DFT results

Q: What does r2SCAN give for a (71-1)-oriented surface of Zr4HfN in C2/c?
A: The surface energy per unit area is 2.0 J m⁻².

Q: What does r2SCAN give for a (110)-oriented surface of body-centered cubic elemental potassium?
A: The surface energy per unit area is 0.1 J m⁻².
When K (Im-3m) is measured, the mean surface energy is 0.12 J/m².

Q: What does r2SCAN give for a (211)-oriented surface of AlCdZr2 in P4/mmm?
A: The surface energy per unit area is 1.7 J m⁻².

Q: What does r2SCAN give for a (101)-oriented surface of Sn2Y in Cmcm?
A: The surface energy per unit area is 0.9 J m⁻².

Task: estimate the r2SCAN result for a (102)-oriented surface of Rh5Fe11 in P4/mmm.
Answer: surface energy per unit area 2.6 J m⁻²

Q: What does r2SCAN give for the (001) surface of Cu7Au5 in P4/mmm?
A: The surface energy per unit area is 1.4 J m⁻².

Q: What does r2SCAN give for a (110)-oriented surface of Al2CTe in Pna2_1 (alternative termination) (remark: may be polar)?
A: The surface energy per unit area is 0.9 J m⁻².

Q: What does r2SCAN give for a (100)-oriented surface of Ni5ThSi3 in Pnma (NSP calculation)?
A: The surface energy per unit area is 1.8 J m⁻².

Q: What does r2SCAN give for a (20-23)-oriented surface of Zr5K4O12 in P-3m1?
A: The surface energy per unit area is 1.1 J m⁻².

Task: estimate the r2SCAN result for a (110)-oriented surface of Cs16IF15 in Fm-3m (remark: perhaps lowered by a distortion).
Answer: surface energy per unit area 0.1 J m⁻²

Task: estimate the r²SCAN+rVV10 result for a (001)-oriented surface of Bi5InCd2 in C2/m (remark: perhaps lowered by a distortion).
Answer: surface energy per unit area 0.5 J m⁻²

Q: What does r2SCAN give for a (001)-oriented surface of cadmium hafnate in Pnma?
A: The surface energy per unit area is 1.4 J m⁻².